Calculated properties

PtTi [P4/mmm, No. 123], (110) slab, 17.7 Å film / PET-MAD-S 1.6 (machine-learned potential) / surface energy: 2.18 J/m²
Rh$_2$Ru [P$\bar{3}$m1, No. 164], (11$\bar{2}$0) slab, 4.0 Å film / HSE06 hybrid DFT (remark: doubtful: it includes the strain energy of another functional's geometry) / surface energy: 2.61 J/m²
Cu2HgIn2S5 [Cm], (010) surface, 7.9 Å film / MACE-MPA-0 (machine-learned potential) / surface energy: 0.35 J/m²
V3Cr [P4/mmm], (110) surface, 8.2 Å film / SG4 (remark: doubtful: it includes the strain energy of another functional's geometry) / surface energy: 2.91 J/m²
Ca8Rh [Fm-3m], (111) surface, 12.7 Å film / HSE06 hybrid DFT (remark: doubtful: it includes the strain energy of another functional's geometry) / surface energy: 0.40 J/m²
HfO$_6$PbSr$_2$ [P2$_1$/c, No. 14], (010) slab, 8.8 Å film / SevenNet-0+D3(BJ) (machine-learned potential) / surface energy: 1.25 J/m²
L10 IrTa, (110) slab, 4.0 Å film / HSE06 hybrid DFT (remark: doubtful: it includes the strain energy of another functional's geometry) / surface energy: 3.16 J/m²
MoTa [P4/nmm, No. 129], (100) slab, 8.0 Å film / r2SCAN meta-GGA / surface energy: 3.47 J/m²
Ca$_2$MgN$_4$W [Pmn2$_1$, No. 31], (010) slab, 12.8 Å film / DFT (PBEsol) / surface energy: 0.91 J/m²
CaAu2Al [Pnma], (100) surface, 3.7 Å film / r2SCAN+SOC (remark: doubtful: it includes the strain energy of another functional's geometry) / surface energy: 1.04 J/m²
La$_2$MgO$_6$Si [I4/m, No. 87], (100) slab, 5.4 Å film / r2SCAN meta-GGA / surface energy: 1.19 J/m²
GaRh$_3$ [Pm$\bar{3}$m, No. 221], (111) slab, 10.9 Å film / HSE12s (remark: doubtful: it includes the strain energy of another functional's geometry) / surface energy: 1.68 J/m²
Zr2PtSi2Ge [Pmn21], (100) surface, 6.0 Å film / HSE06 hybrid DFT (remark: doubtful: it includes the strain energy of another functional's geometry) / surface energy: 1.65 J/m²
AsCuPdSbSr [P4/nmm, No. 129], (100) slab, 9.0 Å film / PET-OMat-S (machine-learned potential) / surface energy: 0.55 J/m²
ScTaO4 [Pmn21], (100) surface, 7.8 Å film / HISS+SOC (remark: doubtful: it includes the strain energy of another functional's geometry) / surface energy: 0.63 J/m²
YbPt2B [P6222], (11-20) surface, 6.2 Å film / r2SCAN meta-GGA / surface energy: 1.73 J/m²
Cl$_6$Cs$_2$FeLi [Fm$\bar{3}$m, No. 225], (110) slab, 10.6 Å film / r2SCAN meta-GGA (remark: not the ground state) / surface energy: 0.21 J/m²
FePPd [P4/nmm, No. 129], (100) slab, 10.8 Å film / DFT-LDA (remark: doubtful: it includes the strain energy of another functional's geometry) / surface energy: 2.30 J/m²
LuNaSe$_2$ [R$\bar{3}$m, No. 166], (10$\bar{1}$0) slab, 10.4 Å film / DFT (PBEsol) / surface energy: 1.25 J/m²
CaGa$_3$Rh [I4mm, No. 107], (100) slab, 12.6 Å film / DFT-LDA (remark: doubtful: it includes the strain energy of another functional's geometry) / surface energy: 1.21 J/m²
Co$_2$Sc$_2$Si [C2/c, No. 15], (010) slab, 10.0 Å film / r2SCAN meta-GGA / surface energy: 1.83 J/m²
AsIn$_4$NP$_2$ [Cm, No. 8], (010) slab, 8.0 Å film / DFT (PBEsol) / surface energy: 0.57 J/m²
ordered Hg$_{0.4}$Zn$_{0.6}$Se [Imm2, No. 44], (100) slab, 8.2 Å film / SevenNet-0 (machine-learned potential) / surface energy: 0.21 J/m²
K$_3$Sb$_2$ [C2/c, No. 15], (110) slab, 12.9 Å film / vdW-DF-cx (remark: doubtful: it includes the strain energy of another functional's geometry) / surface energy: 0.33 J/m²